Simulation summary

Task: estimate the r²SCAN+rVV10 result for SnSeTe in P3m1 (on the lattice of PtSeTe).
Answer: density of states within about 0.2 eV of the Fermi level 0.359 states/eV per atom, mean Fermi velocity 8.487 10⁵ m/s, shear modulus (Hill average) 12.85 GPa, Young's modulus (Hill average) 37.33 GPa, elastic constant C11 163.4 GPa and elastic constant C12 101.0 GPa